First-principles data

Compound & Symmetry & Functional & Result \\
\hline
tetragonal Y$_2$Te & I4/mmm, No. 139 & DFT-PBEsol & density 6.43 g/cm³; energy above competing phases 48 meV/atom; states at Fermi level 0.81 per eV per atom \\
NaCl·H2O & Pmma & rev-vdW-DF2 & density 1.79 g/cm³; energy above competing phases 18 meV/atom \\
Ca5B3N6 & Im-3m & DFT (r2SCAN) & density 2.66 g/cm³; energy above competing phases 41 meV/atom; cohesive energy 5.39 eV/atom; states at Fermi level 0.38 per eV per atom \\
orthorhombic Mg$_2$ZnTe$_3$ & Cmc2$_1$, No. 36 & DFT (r2SCAN) & density 4.29 g/cm³; energy above competing phases 12 meV/atom; cohesive energy 2.84 eV/atom \\
Co8N & Fm-3m & DFT (r2SCAN) & density 8.75 g/cm³; energy above competing phases 86 meV/atom; cohesive energy 4.65 eV/atom; states at Fermi level 0.77 per eV per atom \\
orthorhombic MoPt$_4$ & Immm, No. 71 & DFT (r2SCAN) & density 19.13 g/cm³; energy above competing phases 35 meV/atom; cohesive energy 5.91 eV/atom; states at Fermi level 0.81 per eV per atom \\
orthorhombic Cs$_2$Ag$_3$In & Pmma, No. 51 & DFT (r2SCAN) & density 6.05 g/cm³; energy above competing phases 25 meV/atom; cohesive energy 2.12 eV/atom; states at Fermi level 0.13 per eV per atom \\
orthorhombic ScInSe$_3$ & Cmc2$_1$, No. 36 & r²SCAN+rVV10 & density 5.15 g/cm³; energy above competing phases 62 meV/atom; cohesive energy 4.24 eV/atom \\